Simulation summary

According to r2SCAN, a S interstitial defect in tetragonal CuAl2 in I4/mcm (θ phase, 96-atom host supercell) (remark: the lone S has another site of nearly the same energy; leaves out electrons at density maxima between the atoms) has a Bader charge on S of -1.80 e.
At the rev-vdW-DF2 level, an ordered monolayer of the phosphonic acid C6H2F5O3P (R-PO(OH)2 → RPO3H* + ½ H2, R = pentafluorophenyl) on clean NiAl(110) (areal density 2.89 nm⁻², 1-molecule supercell) (remark: this kind of calculation missed its lab check) shows a monolayer thickness (top atom of the uncoated surface to top atom of the molecules, excluding H) of 7.4 Å.
At the HSE06 on r2SCAN geometries level, a Zn atom (neighbours O at 1.87, 1.87 and 1.99 Å; nearest metal Zn at 2.86 Å; 2.24 Å from the defect) at an O vacancy (charge +2; the missing O was bonded to 1 In, 2 Ga and 1 Zn; nearest metals In at 1.9 Å, Ga at 2.2 Å, Zn at 2.2 Å, Ga at 2.3 Å and Zn at 2.9 Å) in amorphous phase of In-Ga-Zn-O with 2:1:1 cation stoichiometry (remark: such values missed their lab check; a learned potential made the glass) shows a ⁶⁷Zn NMR quadrupolar coupling parameter C_Q of 48.3 MHz and an electric-field-gradient (EFG) asymmetry η of 0.77.
At the rev-vdW-DF2 level, outward diffusion of F at the Si-terminated PtSi(011) surface (axes b < a < c, 1.3 F atoms/nm², from its most stable site 2.37 to 4.73 Å deep to that up to 2.37 Å deep) (remark: not checked against measurements) shows an overall activation energy (no ZPE) of 1.11 eV, a zero-point energy correction to the barrier of -0.02 eV and a frequency factor at 300 °C of 5.7e+12 s⁻¹.
According to HSE06-D3(BJ)//r2SCAN+rVV10, the etch reaction SnF4(s) + 4 H2(g) → SnH4(g) + 4 HF(g) of bulk SnF4 in I4/mmm (remark: only r2SCAN+rVV10 has a lab check's verdict) has a ΔE_rxn per atom removed (overall reaction) of 2.55 eV.
According to LAK with a full core hole on r2SCAN geometries, an O atom (neighbours Ga at 1.83 Å (which has 4 O), Ga at 1.85 Å (4 O), In at 2.53 Å (6 O); 2.79 Å from the defect) at an O vacancy (charge +2; the missing O was bonded to 1 In and 3 Ga; nearest metals Ga at 1.8 Å, Ga at 2.3 Å, In at 2.8 Å, Ga at 3.2 Å and Ga at 3.5 Å) in indium gallium oxide (amorphous, 1 In per 2 Ga) (1 eV broadening applied, energy calibrant: measured ZnO peak) (remark: such values missed their lab check; a learned potential made the glass) has an O K-edge absorption onset at a cross section of 0.25 Mb of 531.90 eV, an E_centroid (O K-edge XAS, 528–548 eV) of 538.32 eV, an O K-edge XANES peak energy (peak 1 of 2) of 533.7 eV and an absorption peak position E_peak at the O K edge (peak 2 of 2) of 535.6 eV.
According to rev-vdW-DF2 on r2SCAN+rVV10 geometries, one H2O molecule in amorphous GeO2 (at one cell's bottleneck, centred 2.43 Å from the nearest atom of the undisturbed glass, closest contact H to O 1.84 Å) (remark: not checked against measurements; a learned potential made the glass; the gas only turns or shifts at the saddle; a lower path may be missing) has an overall permeation barrier along the optimal minimum-energy path (MEP) through the glass, referenced to the isolated gas species of 0.18 eV and an Ea for diffusion (highest transition state on the easiest route through the glass vs. the most stable site) of 0.78 eV.
At the r2SCAN level, a substitutional N impurity neighboring an O interstitial defect in α-Ge (at the measured lattice, charge 0, C1 symmetry, local vibrational mode: the 3rd highest of 4) (remark: the cell may be too small) shows a change in harmonic vibrational frequency on ¹⁵N labelling of the ¹⁴N atom of the defect of -16.2 cm^-1.
According to HSE06, an Al atom occupying a Hf lattice site neighboring a W atom occupying a Hf lattice site in HfZrO4 in Pc (chemically ordered alloy, most stable configuration at every charge state) (remark: the supercell may bias an open shell's anisotropy; not checked against measurements) has a (+1/0) charge transition level above the VBM at -1.5% hydrostatic volume change of 3.367 eV, a (+1/0) charge transition level above the VBM at +1.5% hydrostatic volume change of 3.363 eV, a thermodynamic transition level ε(+1/0) relative to the valence band maximum under -2% biaxial strain in the (001) plane of 3.351 eV, an ε(+1/0) − E_VBM under [100] uniaxial stress at -1% strain of 3.313 eV and an ε(+1/0) − E_VBM under [100] uniaxial stress at +1% strain of 3.405 eV.
According to LAK on r2SCAN geometries, Zn2SnO4 (P4122) with Cl on 1.56% of the O sites (7.7×10²⁰ cm⁻³) (periodic array of neutral dopants, site beside 3 Zn and 1 Sn, at the undoped r2SCAN lattice, no spin-orbit coupling) (remark: the same calculation in HSE06 missed its lab check) has a Fermi level position above the VBM of 3.231 eV, an optical band gap widening of 0.960 eV, an electron optical mass of 0.403 mₑ and an unscreened plasma frequency of 1.63 eV.
According to DD-RSH-CAM, a Sn atom occupying a S lattice site in sphalerite (ZnS) has a ZPL energy for hole capture by the 0 charge state of 2.15 eV, a relaxation energy E_rel (hole capture, initial charge 0) of 0.49 eV, an average phonon energy for hole capture in charge state 0 of 27 meV, a S (Huang–Rhys, lower bound) for h⁺ capture at q = 0 of 18.0, a ΔEb (classical, nonradiative hole capture, q = 0) of 1.42 eV and a photoluminescence peak energy for radiative recombination of a valence-band hole with the defect in charge state 0 of 1.66 eV.
According to HSE06, a N atom occupying an O lattice site neighboring a Zn atom occupying an Al lattice site in α-Al2O3 in R-3c (charge 0, spin 1, about C1 symmetry, nucleus: O with 4 Al at 1.85 to 2.03 Å, 2.7 Å from the atom with the most spin) has a Np↑ − Np↓ in the atom's PAW sphere of 0.034 electrons.
At the HSE06 level, an Y atom occupying a La lattice site neighboring an O-site vacancy in hexagonal La2O3 (charge -1, spin 1/2, on the O site with 6 La at a mean 2.73 Å, about C1 symmetry, nucleus: La with 7 O at 2.37 to 2.91 Å, 3.73 Å from the atom with the most spin) (remark: this charge is never the stable one; the defect's images may have set the spin's place; the isotropic part lacks core polarization) shows a smallest-magnitude principal value of the ¹³⁹La hyperfine tensor of 0.36 MHz, a ¹³⁹La A-tensor principal component (intermediate in magnitude) of -10.7 MHz and a lanthanum-139 principal hyperfine constant Azz (largest in magnitude) of -12.7 MHz.
At the HSE06 level, N on O's site near the interface of amorphous HfO2 on amorphous InGa3Zn2O8 (0.6 Å into the amorphous InGa3Zn2O8 from interface 1, at a site bonded to 1 Ga + 1 Hf + 1 Zn) (remark: one site in one model; the glass itself may hold the carrier; includes a wider rearrangement of the stack; not converged with the cell's size; this method missed its lab check) shows a (+3/+2) charge transition level above the VBM of amorphous InGa3Zn2O8 of 2.46 eV, a CTL (+3/+2) depth below the a-InGa3Zn2O8 CBM of 0.40 eV, a (+3/+2) charge transition level above the VBM of amorphous HfO2 of 1.92 eV, a CTL (+3/+2) depth below the a-HfO2 CBM of 3.63 eV, a (+2/+1) charge transition level above the VBM of amorphous InGa3Zn2O8 of 2.74 eV and a CTL (+2/+1) depth below the a-InGa3Zn2O8 CBM of 0.12 eV.
According to RPBE//r2SCAN+rVV10, the reaction O-H* + ScCp3 → O-Sc(C5H5)2* + CpH (first ligand exchange) on α-cristobalite SiO2(101) surface with 4.9 single silanol groups/nm² (A_cell = 1.63 nm²) (remark: not checked against measurements) has a reaction energy from separated reactants to separated products of -0.37 eV, a reaction energy ΔE at the best site sampled, with reactants and products at infinite separation of -0.45 eV, a reaction energy from isolated reactants to adsorbed products (before desorption) of -0.20 eV and a desorption energy of the gas-phase product of -0.17 eV.
At the r2SCAN level, a Mg atom occupying a Hf lattice site neighboring a S atom occupying an O lattice site in monoclinic HfO2 in P2_1/c (charge 0, on the O site with 3 Hf at 2.04 to 2.14 Å, atom: S with 1 O at 1.70 Å, 3 Hf at 2.50 to 2.65 Å and 1 Mg at 2.66 Å, part of the defect) shows a ground-state partial charge on sulfur from Bader analysis of -0.13 e.
According to DD-RSH-CAM, Zn on C's site in Si2CN4 in Aea2 has a ZPL energy for hole capture by the -2 charge state of 4.17 eV, a relaxation energy E_rel (hole capture, initial charge -2) of 0.91 eV, an average phonon energy for hole capture in charge state -2 of 97 meV, a S (Huang–Rhys, lower bound) for h⁺ capture at q = -2 of 9.3, a ΔEb (classical, nonradiative hole capture, q = -2) of 2.93 eV and a photoluminescence peak energy for radiative recombination of a valence-band hole with the defect in charge state -2 of 3.26 eV.
At the DLPNO-CCSD(T)/CBS//B3LYP-D4 plus ωB97M-V/SMD solvation level, the aqueous cleavage of the Si-Si bond of SiH(SiH3)2-SiH3 (a cluster model of silicon) by HF2⁻ (1 further explicit water, etchant at 1 mol/L, associative path) (remark: this method missed its lab check; in ωB97M-V/SMD it lies below a neighboring minimum, so is no barrier from that side; with so few waters the separated reactants lie too high, so the etchant seems too reactive) shows a ΔG‡ for H transfer via TS3 measured from the separated reactants at 25 °C of 110.5 kJ mol⁻¹.
At the harmonic transition-state theory on rev-vdW-DF2 level, Ru(acac)2(CO)2* → Ru(CH3C(O)CHC(CH2)O)(acac)(CO)2* + H* on O-modified Ru(0001) (O coverage 5.0 nm⁻²) (1.59 nm² cell, acac: acetylacetonate) (remark: this method missed its lab check on clean surfaces' barriers; any barrier to entering the layer is left out; may be too fast, as any rise to the separated fragments isn't counted) shows a log₁₀ of the reaction probability per gas-surface collision at 300 °C, without blocking by the layer of 0.0.
At the r2SCAN on r2SCAN+rVV10 geometries level, a C atom (bonded to 3 H and C; one of 8 alike) of intact adsorbed Ti(OiPr)4 on pristine Ir(111) (adsorption density 0.63 nm⁻²) shows a Bader effective charge of carbon in the ground state of 0.05 e, a Bader charge on C in the core-hole state, including the charge of the hole of -1.09 e, an extra electrons in the adsorbate's Bader volumes with the core hole relative to the ground state (overestimate of charge transfer) of 0.44 and a range of initial-state C 1s core-level shifts among like atoms (max − min) of 0.46 eV.
At the PBEsol on rescaled r2SCAN geometries level, the interstitial O-O pair in cubic Mo in Im-3m (periodic simulation cell of 108 sites) (remark: not checked against measurements; the interaction reaches far, so further shells and periodic images may matter) shows a maximum binding energy among the configurations examined (attraction positive) of 0.904 eV.
According to r2SCAN+rVV10, GaN(0001) with 3 F per 4 outermost Ga atoms, after adsorbing 5.7 HF per nm² (1.05 nm² slab cell) (remark: a rebuilt layer, which a real surface needn't reach; the polar slab has an unscreened field) has an average Bader charge on added F atoms bonded to 1 Ga and 1 H of -0.74 e, a ⟨d_F–Ga⟩ for added F with 1 Ga and 1 H neighbors of 1.908 Å and a mean F-H bond length for added F bonded to 1 Ga and 1 H of 1.131 Å.
At the r2SCAN level, C GB diffusion in fcc Rh (along the Σ3(112)[1-10] STGB) (remark: this method missed its lab check) shows a substitutional C energy relative to the most stable C site there of 1.10 eV and a relative energy of interstitial C, referenced to the most stable C state there of 0.00 eV.
At the harmonic transition-state theory on rev-vdW-DF2 level, dissociation of adsorbed Si2Cl6 into 2 SiCl3* on Co/Si-terminated CoSi(100) precovered with 3.4 CO nm⁻² (slab cell with a surface area of 1.17 nm²) (remark: this method missed its lab check on clean surfaces' barriers; only an estimate, as no saddle converged; may be too fast, as any rise to the separated fragments isn't counted) shows a log10 k_fwd (s⁻¹) at 200 °C of 3.9, a log10 k_fwd (s⁻¹) at 300 °C of 5.4 and a log10 k_fwd (s⁻¹) at 400 °C of 6.5.
At the LAK on r2SCAN geometries level, an H atom (neighbours Ga at 1.67 Å (which has 4 O), Ga at 1.85 Å (4 O); nearest O at 2.60 and 2.62 Å; H at 2.13 Å) at an O vacancy holding two H (charge 0; as two H on metals; the missing O was bonded to 3 Ga; nearest metals Ga at 1.9 Å, Ga at 1.9 Å, Ga at 2.1 Å, Ga at 3.1 Å and Ga at 3.6 Å) in amorphous In-Ga oxide (In:Ga = 1:5) (remark: such values missed their lab check, which had only other elements; a learned potential made the glass) shows a ²H QCC (C_Q) of 0.068 MHz and an electric-field-gradient (EFG) asymmetry η of 0.27.
According to HISS, O_i point defect near the interface of a-HfO2 on a-In2O3 (5.0 Å deep in the a-In2O3 layer measured from interface 2, with bonds to 2 In and 1 O when charged +2, and to 3 In when charged -2) (remark: one site in one model; includes a wider rearrangement of the stack; the defect moves or rebonds away from this site; not converged with the cell's size; the same calculation in HSE06 missed its lab check) has an effective correlation energy U_eff at charge state -1 of -1.20 eV.
At the HSE06 level, a Be atom occupying an In lattice site in c-In2O3 (charge +1, spin 1, on the In site with 6 O at a mean 2.19 Å, about C1 symmetry, nucleus: O with 3 In at 2.14 to 2.27 Å, with the most spin, mean of 2 alike) (remark: a lower, rearranged state exists) shows a principal component of A(¹⁷O) with the smallest absolute value of 38.3 MHz, a ¹⁷O principal hyperfine coupling constant (middle by magnitude) of 38.6 MHz, a ¹⁷O HFC principal value Aii (greatest in magnitude) of -153 MHz and a core-polarisation term of the isotropic ¹⁷O HFCC of 55.2 MHz.
At the RPBE on r2SCAN+rVV10 geometries level, Mg adatom on free-standing 1L 1H-MoTe2 with one top-face Te atom exchanged for O (remark: not checked against measurements) shows an activation energy for passing through the sheet from above, starting from the landing site of 2.88 eV and an activation energy for passing through the sheet from below, starting from the landing site of 2.17 eV.
According to HSE06 on r2SCAN+rVV10 geometries, Sr+Ta co-substituted ZrO2 with the tetragonal P42/nmc structure (cation-site fractions: 6.25% Sr, 12.5% Ta) (zero pressure, one Zr26Ta4Sr2O64 SQS) (remark: the same calculation in r2SCAN+rVV10 missed its lab check; the tetragonal cell is distorted, and is tetragonal only on average) has a total energy difference with respect to the polar Pca2_1 polymorph of 3.3 meV per formula unit.
At the PBEsol ΔSCF on HSE06 geometries level, an O atom (bonded to 4 Zr at 2.04 to 2.30 Å; 2.4 Å from the defect's centre; 6.0 Å into the amorphous ZrO2 from the other interface) at an O vacancy (charge +1; spin moment 1 μB; 5.7 Å into the amorphous ZrO2 from the interface) in a stack of amorphous ZrO2 on amorphous Al2O3 (remark: atoms' shifts narrowly missed their lab check; one small model of the interface; the mean of any spin-split line) shows an O 1s BE shift vs. the same atom without the defect of 0.41 eV.
At the r2SCAN level, TaN in P-62m (ε-phase structure, in tension along [2-1-10], other stresses relaxed) shows a lateral strain ε_lat parallel to [0001] at 15% axial extension of -1.6 %, a lateral strain ε_lat parallel to [0001] at 17.5% axial extension of -1.8 %, a lateral strain ε_lat parallel to [0001] at 19% axial extension of -1.8 %, a lateral strain ε_lat parallel to [0001] at 19.6% axial extension of -1.9 %, a lateral strain ε_lat parallel to [0001] at 20% axial extension of -1.9 % and a lateral strain ε_lat parallel to [0001] at 20.6% axial extension of -1.9 %.
According to HSE06-D3(BJ)//r2SCAN+rVV10, the etch step *TiF + *O + HF(g) + HF(g) → *TiF-F + *O-H + HF(g), where F is shared with Ti (HF splitting its H-F bond over TiF and O, with a second HF as the proton's relay) on fluorinated anatase TiO2(101) with terminal F at 5.2 per nm² and bridging F at 5.2 per nm² (at a site with one Ti that starts bonded to O at 1.86, O at 1.93, O at 1.93, O at 1.96, O at 2.00 and F at 1.98 Å, 1.16 nm² cell) has a calculated E_gap (thin slab, incl. surface states, before reaction) of 4.07 eV, a highest occupied level of the slab relative to the vacuum level before reaction of -10.55 eV, a LUMO level of the slab before the etch step (E_vac = 0) of -6.48 eV, a calculated thin-slab band gap including surface states after the reaction step and removal of any gaseous product of 4.08 eV, a highest occupied energy level of the slab relative to vacuum after the reaction step and removal of any gaseous product of -10.43 eV and a lowest unoccupied orbital energy ε_LUMO of the slab relative to E_vac (post-step, any volatile product removed) of -6.35 eV.